Computed values

near-interface O vacancy in the nitrided SiO$_{2}$/4H-SiC system on the polar (0001) and (000-1) faces, nitrided SiO$_{2}$/4H-SiC(0001) interface 1 (Si face), 5.5 Å into the a-SiO$_{2}$, site coordinated by 2 Si; TASK (remark: one site in one model; one charge is only metastable; not converged with the cell's size; the same calculation in HSE06 missed its lab check); transition level above valence band of 4H-SiC (+2/0): -0.24 eV; transition level above valence band of 4H-SiC (+1/0): -1.05 eV